Calculated properties

[vdW-DF2] MnFe4Co4Ni (P4mm), uniaxially strained by +3% along [110]: theoretical bandgap energy = 0.00 eV
[DFT (r2SCAN)] orthorhombic copper cadmium germanium sulfide, +1% equibiaxial strain in (010), other strain components zero: total energy per atom referenced to zero strain = 1.927 meV/atom, mean in-plane stress σ∥ (positive = tensile) = 1.719 GPa